First-principles data

Q: What does r²SCAN give for tetragonal La5Ga4Al [P4/mmm, #123]?
A: The σ_abs/V for a small spherical nanoparticle in water at λ = 400–700 nm is 15 μm²/μm³ and the σ_abs/V for a small spherical nanoparticle in water at λ = 700–1350 nm is 3.2 μm²/μm³.